Computed values

formula, space group, case, method, outward displacement from the bulk position normal to the vicinal surface [Å], mean signed deviation of bond lengths from their bulk values [%], centroid of the occupied d-projected DOS with respect to E_F [eV]
Pt, "Fm-3m, no. 225", "{100}-microfaceted close-packed step (A step) on the (111) surface, unreconstructed monolayer-high step modeled by a (335) vicinal slab with 8.8 Å terraces, site-averaged over Pt having 9 neighbors within a radius of 3.32 Å", DFT (PBEsol), 0.00, -0.7, -2.84